{"formula": "TaW3", "sg": "P4/mmm", "xc": "SOGGA", "formation energy [eV/atom]": -0.09}